Simulation summary

tetragonal intermetallic WCu₂Al (space group No. 99) / EAM (force field) (remark: without LO-TO splitting) / highest-frequency Γ mode without LO–TO splitting 264 cm^-1